compound  space group  case  functional  remark  initial-state Zn 2p core-level binding-energy shift relative to the perfect crystal, averaged over 11 atoms 3.3 Å from the defect center [eV]
wurtzite ZnO  P63mc  vanadium (V, which isn't a vacancy) on Zn's site, charge +3  r2SCAN  such values missed their lab check, which had only other elements  1.60